First-principles data

Compound	System	Theory	Remark	Result
α-cristobalite SiO2(101) with 4.9 single silanols per nm²	reaction O-GaEt2* + H2O → O-GaEt(OH)* + C2H6 (co-reactant's ligand exchange; following O-H* + GaEt3 → O-GaEt2* + C2H6; the grafted Ga is bonded to one O and one OH of the surface), 1.63 nm² cell	r²SCAN+rVV10	this method missed its lab check on barriers	activation barrier (from the adsorbed state) 1.14 eV; transition-state energy (relative to the separated reactants) 0.22 eV; reverse barrier (from the adsorbed products) 1.12 eV
Si(111) with every top Si atom bearing a single H	etch step (*Si)3SiH + Br2(g) → (*Si)2SiHBr + *SiBr (Br2 breaking the Si-Si back bond), 1.15 nm² surface cell	HSE06-D3(BJ)//r²SCAN+rVV10 with a ωB97M-V cluster correction	r2SCAN+rVV10 missed its lab check on barriers; a lower path may exist	activation barrier (from the adsorbed state) 1.19 eV; transition-state energy (relative to the separated reactants) 1.01 eV; overall barrier (largest rise from any state to a later one) 1.19 eV